LDA run on Mg14GaSn [Amm2], neutral Mg vacancy (site 5 of 7), 32-atom cell, from the pure elements (remark: doubtful: it includes the strain energy of another functional's geometry) finished: formation energy = 0.7 eV
HSE06 run on Sc4Rh2PtGa [R-3m, rhombohedral], neutral Sc vacancy defect (14-fold site), pure-element reservoirs, 32-atom supercell (remark: doubtful: it includes the strain energy of another functional's geometry) finished: formation energy = 1.7 eV
HSE06 run on Ti3Cu4Ge2 [P31m, trigonal], neutral Cu-on-Ti antisite, pure-element reservoirs, 27-atom supercell (remark: doubtful: it includes the strain energy of another functional's geometry) finished: formation energy = 1.8 eV
r2SCAN run on α-niobium dioxide [I41/a, tetragonal], neutral O vacancy defect (site 2 of 4), O-rich case, periodic cell with 48 atoms finished: formation energy = 6.3 eV